[LDA] cubic TaIrCo4 (space group F-43m), +1.5% biaxial strain in the (001) plane: density of states within about 0.2 eV of the Fermi level = 1.769 states/eV per atom, spin polarisation near the Fermi level = -49.95 %, largest spin moment on one atom = 0.952 μB
[r2SCAN] monoclinic lanthanum disilicate (space group C2/m), at 10 GPa: median energy of the optical transitions = 11.26 eV